Computed values

the gas-phase reaction Hf(CH3O)3Cp + Si(NH2)4 → Hf(CH3O)2(NH2)Cp + Si(NH2)3(OCH3), second reactant: a molecular model of an amino group; surface modeled: silicon nitride | ωB97X-D3(BJ) (remark: another of the model's groups binds in the highest saddle, which may lie too low) | transition-state entropy at 298 K and 1 bar (relative to the separated reactants, singlet path, step 2 of 2) -236.7 J/(mol K) | zero-point contribution to the transition-state enthalpy (relative to the separated reactants, singlet path, step 2 of 2) 10.5 kJ/mol
gas-phase ligand-exchange reaction WOF4 + Al(CH3)3 → WO(CH3)F3 + Al(CH3)2F | ωB97X-D3(BJ) | transition-state entropy at 298 K and 1 bar (relative to the separated reactants, singlet path, step 2 of 2) -180.7 J/(mol K) | zero-point contribution to the transition-state enthalpy (relative to the separated reactants, singlet path, step 2 of 2) 8.2 kJ/mol